Computed values

Task: estimate the r2SCAN result for orthorhombic Sr$_2$FeIr$_2$ in No. 71.
Answer: saturation magnetisation μ_0M_s 0.039 T and DOS spin polarization at E$_F$ -11 %

Q: What does r2SCAN give for rhombohedral DyGa$_3$ in No. 166?
A: The ΔE$_f$ is -0.58 eV/atom.

Q: What does r2SCAN give for Sc6PoO12 in R-3?
A: The in-plane (ab) electron effective mass is 4.0 m_e and the electron effective mass along the c axis is 8.0 m_e.

Task: estimate the r2SCAN result for hexagonal Sc$_3$Ru$_3$SiSb$_2$ in No. 189.
Answer: Sc-site V$_{zz}$ 0.99 ×10²¹ V/m², EFG asymmetry (Sc) 0.88, absolute value of the nuclear quadrupole coupling constant of scandium 5.24 MHz, frequency of the uppermost Sc NQR line 1.03 MHz, Ru-site V$_{zz}$ 2.38 ×10²¹ V/m² and EFG asymmetry (Ru) 0.47

Task: estimate the r2SCAN result for monoclinic Cd$_3$AsI$_2$Cl in No. 6.
Answer: band gap E$_g$ neglecting spin-orbit coupling (r2SCAN) 1.30 eV

Q: What does HSE06 give for monoclinic Tl$_3$Ho$_2$ScSe$_6$ in No. 12 (remark: 4f levels left out)?
A: The calculated electronic band gap is 1.47 eV.

Task: estimate the r2SCAN result for hexagonal ScTi$_2$B$_6$ in No. 191.
Answer: calculated electronic band gap 0.00 eV

Task: estimate the r2SCAN result for LaRhIr2B2 in Cmmm.
Answer: average QTAIM atomic volume of La 17.9 Å^3, average QTAIM atomic volume of Rh 15.4 Å^3, average QTAIM atomic volume of Ir 17.3 Å^3 and average QTAIM atomic volume of B 7.5 Å^3